First-principles data

SnB2VO6 (R-3), uniaxially strained by -2.4% along [0001] by r²SCAN => net magnetization 0.1 Bohr magnetons per atom
Fe7Sn (I4/mmm) by r²SCAN => net magnetization 2.3 Bohr magnetons per atom
CoFe2Ni5 (Cmmm) by LDA => net magnetization 1.2 Bohr magnetons per atom
KUCuS3 (Cmcm), +1.5% axial strain along [001] at fixed cross-section by AM05 => net magnetization 0.3 Bohr magnetons per atom